DFT results

RPBE on rescaled rev-vdW-DF2 geometries run on Hf_Ti defect 5.1 Å beneath the Si/Ti-terminated (210) surface of TiSi, axes b < c < a (remark: the same calculation in rev-vdW-DF2 missed its lab check on pure metals) finished: Hf-for-Ti substitution energy vs. solid hafnium and titanium = 0.09 eV
DD-PBE0 on HSE06 geometries run on N2OSi2 (space group Cmc2_1), bismuth incorporated on the silicon sublattice (Bi_Si), charge -2, spin 1/2, about C1 symmetry, nucleus: N with 2 Si at 1.64 Å, 2.65 Å from the atom with the most spin (remark: this charge is never the stable one) finished: isotropic hyperfine parameter A_iso of ¹⁴N = 35.6 MHz, nitrogen-14 anisotropic hyperfine parameter (A∥ − a)/2 = 5.58 MHz, atomic spin population (Voronoi partitioning) = 0.120 electrons